Mg on B's site next to a vacancy of N in h-BN (space group P63/mmc) (at the measured lattice, charge +1, spin 1/2, about Cs symmetry, nucleus: B with 3 N at 1.42 to 1.44 Å, 1.42 Å from the atom with the most spin, mean of 2 alike) was studied in PBEsol on HSE06 geometries, where its isotropic component of the boron-11 hyperfine interaction equals -7.45 MHz, its dipolar hyperfine coupling T of ¹¹B (A∥ = a_iso + 2T) equals 2.22 MHz, its ¹¹B quadrupolar coupling constant CQ equals 3.50 MHz and its local spin population from Voronoi analysis equals 0.004 electrons. Within r2SCAN meta-GGA, o-ZrO2 (Pca2₁, polar) with 1.56% of O sites vacant and uncompensated ((111) film, +2% biaxial, Zr32O63 cell, uniform reversal (polar and spacer layers interchange)) (remark: not checked against measurements) is found to have an activation barrier for ferroelectric switching of 28.1 meV per formula unit, an energy difference between the reversed and initial states at fixed dopant positions of 8.5 meV per formula unit and a switched charge density along c divided by two (Ps) of 45.5 μC cm⁻².